formula	symmetry	system	functional	result
La3TiAlS7	P63	Sn substituting for Al, 1 in 4	r²SCAN	N(E) within ~0.4 eV of E_F 0.211 states/eV per atom; spin polarization near the Fermi level 94.57 %; total spin moment per cell 9 μ_B; max. atomic spin moment m_s 1.432 μ_B
Nb3N	Pnma	-	HISS+SOC	N(E) within ~0.4 eV of E_F 0.310 states/eV per atom
MoCr2	P63/mmc	neutral C interstitial, 36-atom cell	PBEsol	N(E) within ~0.4 eV of E_F 1.196 states/eV per atom
Zn2YBaGe2	P6_3/mmc	aluminum-on-zinc substitution, site fraction 1/12	r²SCAN	N(E) within ~0.4 eV of E_F 0.467 states/eV per atom
Mg2La	P63/mmc	-	PBEsol	N(E) within ~0.4 eV of E_F 1.079 states/eV per atom
Ti2RuPt5	Pbam	neutral Ti-on-Pt antisite (site 3 of 3), 32-atom cell	HSE12s	N(E) within ~0.4 eV of E_F 0.369 states/eV per atom
CaPdAgZn	R3m	-	HSE06	N(E) within ~0.4 eV of E_F 0.337 states/eV per atom
NiAs-type SnIr	-	-	HSE12s	N(E) within ~0.4 eV of E_F 0.309 states/eV per atom